Within r2SCAN, hexagonal Th-Zn compound ThZn$_2$ (P6$_3$/mmc) is found to have a mass per unit volume of 9.32 g/cm^3, a cohesion energy of 3.28 eV/atom and an electronic density of states at the Fermi level N(E$_F$) of 0.464 per eV per atom. orthorhombic AgCd$_2$InS$_4$ (silver cadmium indium sulfide) (Pmn2$_1$) was studied in r2SCAN, where its mass per unit volume equals 4.77 g/cm^3, its energy above the convex hull of competing phases equals 1 meV per atom and its cohesion energy equals 3.10 eV/atom. In experiments on TlSbS2 (weissbergite, P-1), the density is 6.1 g/cm³ (X-ray). Within vdW-DF-cx, rhombohedral TlSbS$_2$ (R$\bar{3}$m) is found to have a mass per unit volume of 6.43 g/cm^3 and an energy above the convex hull of competing phases of -21 meV per atom. In experiments on CaMg2Bi2 (Al2CaSi2 type, P-3m1), the density is 5.8 g/cm³ (direct density measurement). hexagonal Ca-Mg-Bi compound CaMg$_2$Bi$_2$ (P6$_3$/mmc) was studied in r²SCAN+rVV10, where its mass per unit volume equals 5.55 g/cm^3, its energy above the convex hull of competing phases equals 56 meV per atom and its cohesion energy equals 2.83 eV/atom. orthorhombic Ti$_3$ZnN (titanium zinc nitride) (Cmcm) was studied in r2SCAN, where its mass per unit volume equals 5.48 g/cm^3, its energy above the convex hull of competing phases equals -25 meV per atom, its cohesion energy equals 5.07 eV/atom and its electronic density of states at the Fermi level N(E$_F$) equals 0.66 per eV per atom. Within rev-vdW-DF2, KNbO2 (P63/mmc) is found to have a mass per unit volume of 5.39 g/cm^3 and an energy above the convex hull of competing phases of 8 meV per atom. rhombohedral Ba$_3$Pd$_2$Bi$_2$S (barium palladium bismuth sulfide) (R$\bar{3}$m) was studied in r2SCAN, where its mass per unit volume equals 6.90 g/cm^3, its energy above the convex hull of competing phases equals 10 meV per atom, its cohesion energy equals 3.97 eV/atom and its electronic density of states at the Fermi level N(E$_F$) equals 0.52 per eV per atom. Within PBEsol, monoclinic Na$_2$MgSiS$_4$ (Pc) is found to have a mass per unit volume of 2.00 g/cm^3. Within r2SCAN, tetragonal BaLa$_2$ZnO$_5$ (barium lanthanum zinc oxide) (I4/mcm) is found to have a mass per unit volume of 6.74 g/cm^3, an energy above the convex hull of competing phases of -18 meV per atom and a cohesion energy of 5.91 eV/atom. Within r2SCAN, cubic ordered Sn$_{0.75}$Si$_{0.25}$ (F$\bar{4}$3m) is found to have a mass per unit volume of 5.11 g/cm^3, an energy above the convex hull of competing phases of 123 meV per atom, a cohesion energy of 3.46 eV/atom and an electronic density of states at the Fermi level N(E$_F$) of 0.03 per eV per atom. ReIrAs4 (P21212) was studied in r2SCAN, where its mass per unit volume equals 10.82 g/cm^3, its energy above the convex hull of competing phases equals 53 meV per atom, its cohesion energy equals 4.66 eV/atom and its electronic density of states at the Fermi level N(E$_F$) equals 0.13 per eV per atom. Within r²SCAN+rVV10, Cs2Ga2As2O7 (Imm2) is found to have a mass per unit volume of 4.41 g/cm^3, an energy above the convex hull of competing phases of -25 meV per atom and a cohesion energy of 4.47 eV/atom. monoclinic PbZn$_5$P$_2$Br$_6$ (Pm) was studied in r²SCAN+rVV10, where its mass per unit volume equals 4.72 g/cm^3, its energy above the convex hull of competing phases equals 44 meV per atom and its cohesion energy equals 2.68 eV/atom. tetragonal SrRu$_2$Sb$_2$ (strontium ruthenium antimonide) (I4/mmm) was studied in r2SCAN, where its mass per unit volume equals 7.81 g/cm^3, its energy above the convex hull of competing phases equals 48 meV per atom, its cohesion energy equals 4.40 eV/atom and its electronic density of states at the Fermi level N(E$_F$) equals 0.31 per eV per atom. In the lab, SnNbS2 (P63/mmc) shows a density of 5.51 g/cm³ (X-ray density, X-ray powder diffraction). hexagonal SnNbS$_2$ (tin niobium sulfide) (P6$_3$/mmc) was studied in r2SCAN, where its mass per unit volume equals 5.41 g/cm^3, its energy above the convex hull of competing phases equals 0 meV per atom, its cohesion energy equals 4.89 eV/atom and its electronic density of states at the Fermi level N(E$_F$) equals 0.28 per eV per atom. orthorhombic Li$_2$CaSiO$_4$ (Pmc2$_1$) was studied in r2SCAN, where its mass per unit volume equals 2.89 g/cm^3, its energy above the convex hull of competing phases equals 6 meV per atom and its cohesion energy equals 5.56 eV/atom. Within r²SCAN+rVV10, tetragonal Ti-Cd-Ga compound Ti$_4$Cd$_9$Ga$_3$ (P4/mmm) is found to have a mass per unit volume of 7.99 g/cm^3, an energy above the convex hull of competing phases of 57 meV per atom, a cohesion energy of 2.72 eV/atom and an electronic density of states at the Fermi level N(E$_F$) of 0.51 per eV per atom. Within r2SCAN, orthorhombic Rb$_2$UTiO$_6$ (rubidium uranium titanium oxide) (Amm2) is found to have a mass per unit volume of 6.15 g/cm^3 and a cohesion energy of 5.78 eV/atom. Within r2SCAN, rhombohedral LiAuF$_2$ (lithium gold fluoride) (R$\bar{3}$m) is found to have a mass per unit volume of 8.42 g/cm^3 and a cohesion energy of 3.68 eV/atom. tetragonal Mo-Cu-Ga compound MoCuGa$_4$ (I4/mmm) was studied in r2SCAN, where its mass per unit volume equals 6.98 g/cm^3, its cohesion energy equals 3.68 eV/atom and its electronic density of states at the Fermi level N(E$_F$) equals 0.145 per eV per atom. Within r2SCAN, Ca2NiH6 (I4/mmm) is found to have a mass per unit volume of 2.94 g/cm^3, an energy above the convex hull of competing phases of -36 meV per atom, a cohesion energy of 3.08 eV/atom and an electronic density of states at the Fermi level N(E$_F$) of 0.08 per eV per atom. PbTaSeS (P3m1) was studied in r2SCAN, where its mass per unit volume equals 8.94 g/cm^3, its energy above the convex hull of competing phases equals 5 meV per atom, its cohesion energy equals 4.95 eV/atom and its electronic density of states at the Fermi level N(E$_F$) equals 0.37 per eV per atom. orthorhombic MgWB$_4$ (magnesium tungsten boride) (Cmmm) was studied in r2SCAN, where its mass per unit volume equals 7.12 g/cm^3, its energy above the convex hull of competing phases equals 140 meV per atom, its cohesion energy equals 5.91 eV/atom and its electronic density of states at the Fermi level N(E$_F$) equals 0.09 per eV per atom. tetragonal Li-Pd-Tl compound Li$_3$Pd$_2$Tl (P4/mmm) was studied in PBE, where its mass per unit volume equals 7.80 g/cm^3, its energy above the convex hull of competing phases equals 40 meV per atom, its cohesion energy equals 2.73 eV/atom and its electronic density of states at the Fermi level N(E$_F$) equals 0.34 per eV per atom.